Computed values

r2SCAN run on a-In–Ga–Zn–O with cation ratio In:Ga:Zn = 5:1:6, Zn atom (bonded to 4 O; to 5 O without the defect; 2.62 Å from the defect) at interstitial H (charge -1; as H on metal; nearest metals Zn at 1.6 Å, In at 2.0 Å, Zn at 2.4 Å, Zn at 2.6 Å and Zn at 3.2 Å) (remark: not checked against measurements; a learned potential made the glass; usually not the lowest form at this charge; includes a lasting rearrangement of the glass; without the cell's charged background, about 0.2 eV higher per unit of positive charge; with the core hole its sign may differ) finished: initial-state Zn 1s binding energy relative to the average for zinc in the defect-free film = -0.17 eV, Zn 1s binding energy shift in the initial-state approximation, relative to the same atom without the defect = 0.21 eV
rev-vdW-DF2 run on the reaction Ti(CH3)Cl3* → Ti(CH2)Cl3* + H* on Si-terminated C54-TiSi2(111) precovered with 17.6 H per nm², 1.36 nm² cell (remark: the layer has a lower arrangement that the search missed; the surface itself rearranges; the layer rearranges into a higher form than its reference, and a lower one may exist; the search may have missed a lower arrangement of the layer; may include a further rebuilding of the surface) finished: d(C–H) at the transition state for the bond being cleaved = 1.66 Å, TS imaginary mode frequency with a frozen slab (absolute value) = 1148 cm^-1, net Bader charge of the adsorbate at the transition state = -1.27 e, ZPE correction to E_a,fwd = -0.16 eV
PBE0-D3(BJ)/SMD//B3LYP-D4 run on aqueous Si-Ge scission with F⁻ as the etching species (SiF₃-Ge(SiH₃)₃ cluster for SiGe), 3 further explicit waters, etchant at 1 mol/L, associative path (remark: this method missed its lab check) finished: Gibbs free energy of TS5 (H transfer) relative to the separated reactants at 25 °C = -13.3 kJ mol⁻¹, ΔG of the product complex vs. separated reactants (25 °C) = -87.4 kJ mol⁻¹
transition-state theory on HSE06-D3(BJ)//r2SCAN+rVV10 run on OH-terminated α-cristobalite SiO₂(101), 4.9 single SiOH/nm², reaction O-Ni(iPr-amd)* + N2H4 → O-Ni(NHNH2)* + HiPr-amd (co-reactant's ligand exchange; following O-H* + Ni(iPr-amd)2 → O-Ni(iPr-amd)* + HiPr-amd; the grafted Ni is bonded to one O and one OH of the surface; iPr-amd = N,N'-diisopropylacetamidinato), 1.63 nm² cell (remark: r2SCAN+rVV10 missed its lab check on barriers; a higher saddle may lie on the way; a spin crossing wasn't calculated; the products lie above the transition state; the reference surface isn't in its lowest form; the reference surface relaxed to a lower form; the surface rearranged as it relaxed) finished: log10 of the reaction rate per free site in s⁻¹ from the gas at 1 Torr and 100 °C = 1.6, log10 of the reaction rate per free site in s⁻¹ from the gas at 1 Torr and 200 °C = 1.4, log10 of the reaction rate per free site in s⁻¹ from the gas at 1 Torr and 300 °C = 1.4, log10 of the reaction rate per free site in s⁻¹ from the gas at 1 Torr and 400 °C = 1.3, log10 k (s⁻¹) for barrier crossing from the adsorbed state, 100 °C = 1.8, log10 k (s⁻¹) for barrier crossing from the adsorbed state, 200 °C = 4.1
PBEsol run on polar orthorhombic (Pca21) ZrO2 with Zn on 6.25% of the cation sites and W on 6.25% of the cation sites, stress-free, one quasi-random Zr28Zn2W2O64 cell, uniform polarization reversal with oxygen crossing the cation planes, through Pbcm (remark: not checked against measurements) finished: polarisation switching barrier = 118.5 meV per formula unit, energy difference between the reversed and initial states at fixed dopant positions = 2.6 meV per formula unit, spontaneous polarization P_s (half the switched charge along c) = 68.7 μC cm⁻²
transition-state theory on r2SCAN+rVV10 run on lone sulfur adatom on a hexagonal BN monolayer (remark: this method missed its lab check on barriers; assumes that the spin changes freely along the path) finished: k_hop per path along the easiest direction (T = 25 °C) = 38000 s⁻¹, k_hop per path along the easiest direction (T = 100 °C) = 2.5e+06 s⁻¹, k_hop per path along the easiest direction (T = 250 °C) = 2.9e+08 s⁻¹, k_hop per path along the easiest direction (T = 400 °C) = 4.2e+09 s⁻¹
optB86b-vdW on r2SCAN geometries run on cubic ScAl in Pm3̄m, platinum diffusion via vacancies, on Al's site, paired with a vacancy of Al, rich limits set by the pure elements or spontaneous vacancies, ignoring other compounds (remark: the same calculation in r2SCAN missed its lab check; the whole cell distorts, so it may depend on the cell's size; an upper bound; diffusion in real samples may be far faster) finished: activation energy of diffusion with equilibrium vacancies, Sc-rich = 2.73 eV, activation energy of diffusion with equilibrium vacancies, Al-rich = 3.69 eV
ωB97M-V/SMD//B3LYP-D4 run on the aqueous cleavage of the Si-H bond of Si(SiH3)3-H (a cluster model of silicon) by HF2⁻, 6 further explicit waters, etchant at 1 mol/L, associative path (remark: this method missed its lab check; the change with temperature is unreliable) finished: Gibbs energy of activation at 80 °C taken as the largest increase from the reactants or any preceding minimum = 112.8 kJ mol⁻¹, log10 k (Eyring, per bond, k in s⁻¹, 80 °C, 1 M etchant) = -3.8
LAK on r2SCAN geometries run on amorphous oxide of In and Zn in the atomic ratio 1:2, O atom (bonded to 1 In and 3 Zn; 3.27 Å from the defect) at an O vacancy (charge +2; the missing O was bonded to 2 In and 2 Zn; nearest metals In at 2.4 Å, Zn at 2.5 Å, Zn at 2.7 Å, In at 2.8 Å and Zn at 2.9 Å) (remark: such values missed their lab check; a learned potential made the glass; includes a lasting rearrangement of the glass) finished: C_Q(¹⁷O) = 2.18 MHz
DD-r2SCAN run on C in Fd-3m, Mn on C's site, net spin 1 μB at charge 0 and 0 μB at charge -1 (remark: such values missed their lab check) finished: Franck–Condon relaxation energy in charge state 0 after a vertical transition from charge state -1 = 0.03 eV, Huang–Rhys factor S for relaxation in charge state 0 from the geometry of charge state -1 = 0.34, effective mode energy in charge state 0, one-dimensional 0/-1 configuration coordinate = 96 meV, Franck–Condon relaxation energy in charge state -1 after a vertical transition from charge state 0 = 0.03 eV, Huang–Rhys factor S for relaxation in charge state -1 from the geometry of charge state 0 = 0.34, effective mode energy in charge state -1, one-dimensional 0/-1 configuration coordinate = 97 meV
r2SCAN ΔSCF run on zinc-blende ZnS in F-43m, vacancy of S next to a vacancy of S, charge 0, atom: Zn with 2 S at 2.41 to 2.47 Å and 2 Zn at 2.64 to 2.86 Å, part of the defect (remark: such values missed their lab check, which had only other elements) finished: Zn 2p core-level shift relative to the perfect crystal = 0.30 eV, initial-state term of ΔE_B(Zn 2p) (defective minus perfect crystal) = 0.43 eV, final-state term of the Zn 2p CLS (referenced to the defect-free bulk) = -0.13 eV
PBEsol (partly with r2SCAN force constants) + T-matrix and Boltzmann transport run on rhombohedral ZnInGaO₄ in R3m, indium-site gold (AuIn), ordered model, neutral, 1e20 defects/cm³, averaged over directions (remark: the same calculation in r2SCAN missed its lab check; the real, disordered material conducts heat much less well) finished: phonon thermal conductivity at 200 K = 31.1 W/m-K, phonon thermal conductivity at 400 K = 14.1 W/m-K, phonon thermal conductivity at 600 K = 9.21 W/m-K
HSE06 run on oxygen-vacancy–sulfur complex near the interface of an amorphous SiO₂ film on amorphous InGaZnO₄, 5.6 Å into the amorphous SiO2 from interface 1 (remark: one site in one model; this method missed its lab check) finished: isotropic 33S hyperfine splitting constant of the atom bearing the most spin density, in the +1 charge state = 9.3 MHz
r2SCAN run on germanium (space group Fd-3m) substitutionally doped with titanium to 6.8×10²⁰ atoms/cm³ (1.56 atomic percent), periodic array of neutral dopants, at the undoped r2SCAN lattice, no spin-orbit coupling, conduction band edge taken at L (remark: the same calculation in HSE06 missed its lab check; other states lie between the host-like edges; the band edge that is followed isn't the host's outermost in this method) finished: calculated bandgap shift upon doping, measured between the host-like band edges = 0.234 eV
r2SCAN ΔSCF on r2SCAN+rVV10 geometries run on hydroxylated monoclinic ZrO₂(001) surface (7.5 bridging OH/nm²), surface Zr atom (bonded to 6 O, and to O of the adsorbate; 1.0 Å below the adsorbate-free surface's top heavy atom) beside the adsorbed product of the step O-H* + AlMe2(OiPr) → O-AlMe(OiPr)* + CH4, coverage 0.93 per nm² (remark: its lab check passed, but had no case like this; its calibration, in a metal, may not carry over; the product may have lower forms; less sure for a transition metal in a compound) finished: E_B(Zr 3d5/2) (adsorbate-free surface E_vac = 0, calibrated to one experimental line) = 186.54 eV
RPBE//rev-vdW-DF2 run on atomic H adsorbed on Ir(211) precovered with 2.2 (EtCp) per nm², 1.82 nm² cell (remark: the same calculation in rev-vdW-DF2 missed its lab check on clean surfaces) finished: H₂(g)-referenced formation energy = -0.47 eV
LAK on r2SCAN geometries run on Sc-doped In₂O₃ (Ia-3, 4.8×10²⁰ cm⁻³, 1.56% of In sites substituted), periodic array of neutral dopants, site beside 6 O, at the undoped r2SCAN lattice, site symmetry 2, no spin-orbit coupling (remark: not checked against measurements; another form is close in energy, and other methods may prefer it) finished: shift of the valence band maximum on doping, referenced to the host atomic cores = 0.000 eV, Bloch character retained by the valence band edge = 98 %, Sc character at the top of the valence band = 0.0 %, dopant-induced CB edge shift (host-core reference) = 0.044 eV, retained spectral weight at the conduction band minimum (CBM) = 99 %, Sc contribution to the conduction band minimum = 0.3 %
HSE06 run on orthorhombic HfO₂ in Pca2₁, nitrogen-nitrogen pair (NO–NO), charge -1, spin 1/2, on the O site with 3 Hf at a mean 2.10 Å and the O site with 4 Hf at a mean 2.18 Å, about C1 symmetry, nucleus: O with 3 Hf at 2.05 to 2.13 Å, 2.81 Å from the atom with the most spin (remark: this charge is never the stable one; the electron may be partly the host's own) finished: isotropic hyperfine interaction with the oxygen-17 nucleus = -9.29 MHz, anisotropic part b of the ¹⁷O hyperfine interaction (A∥ = a_iso + 2b) = -4.04 MHz, electric quadrupole interaction constant eQV_zz/h of O-17 = 1.94 MHz, electric field gradient asymmetry parameter = 0.73, integrated spin magnetization in the atom's Voronoi volume = 0.022 electrons, net s-electron spin within the atom's projector augmented-wave sphere = 0.001 electrons
PBEsol run on Sn_6/4H-SiC(0001) with each topmost Si atom capped by one H, unreacted with the surface (remark: the same calculation in r2SCAN+rVV10 missed its lab check) finished: energy of the heaped or upright form relative to the flat-lying form = -1.87 eV
transition-state theory on r2SCAN+rVV10 with PBEsol's prefactor run on isolated Bi adatom at the A-type step (square microfacet) of Rh(111) (remark: this method missed its lab check on barriers; the slab's magnetism may be an artefact) finished: hop frequency per pathway for crossing the descending step at 25 °C = 1400 s⁻¹, hop frequency per pathway for crossing the descending step at 100 °C = 88000 s⁻¹, hop frequency per pathway for crossing the descending step at 250 °C = 1e+07 s⁻¹, hop frequency per pathway for crossing the descending step at 400 °C = 1.4e+08 s⁻¹
harmonic transition-state theory on r2SCAN+rVV10//rev-vdW-DF2 run on surface reaction SiHCl₃* → SiCl₃* + H* on NiSi (111), Ni/Si-terminated, carrying 1.9 EtCp per nm² beforehand, 1.54 nm² cell (remark: the same calculation in rev-vdW-DF2 missed its lab check on clean surfaces' barriers; the saddle is mainly another motion than the bond's breaking; may be too fast, as any rise to the separated fragments isn't counted) finished: log10 of the forward rate constant in s⁻¹ at 200 °C = 9.0, log10 of the forward rate constant in s⁻¹ at 300 °C = 9.5, log10 of the forward rate constant in s⁻¹ at 400 °C = 9.9
HSE06-D3(BJ)//r2SCAN+rVV10 run on GaF₃ (bulk) in R-3c, etch reaction GaF3(s) + 2 CH3CN(g) → GaF3(CH3CN)2(g) (remark: only r2SCAN+rVV10 has a lab check's verdict) finished: overall reaction energy, normalized per atom removed = 0.95 eV
optB88-vdW//rev-vdW-DF2 run on HCN* → CN* + H*, Al/Cu-terminated θ-CuAl₂(101) (remark: the same calculation in rev-vdW-DF2 missed its lab check; a much lower path may exist) finished: forward activation barrier from the adsorbed reactant = 1.48 eV, apparent activation barrier, referenced to the gas-phase reactant = -0.03 eV
r2SCAN run on Al-doped ferroelectric orthorhombic ZrO₂ (Pca2_1) with 12.5% of the cations substituted, the dopants clustered on neighboring sites and charge-compensating vacancies on 3.12% of the O sites, stress-free, Zr28Al4O62 cell, uniform polarization reversal with oxygen crossing the cation planes, through Pbcm (remark: the same calculation in r2SCAN+rVV10 missed its lab check; real films switch at far lower fields) finished: intrinsic coercive field for forward switching, from the steepest slope of the energy path = 15.2 MV/cm, E_c,int from the path's maximum slope, backward direction = 13.2 MV/cm